Simulation summary

hexagonal SnGe in P6₃mc, no. 186 / PET-OMAD-S (machine-learned potential) / ΔE relative to I4̄m2: -69.35 meV/atom
wurtzite SiGe / GFN1-xTB (tight binding) / ΔE relative to I4̄m2: -410.6 meV/atom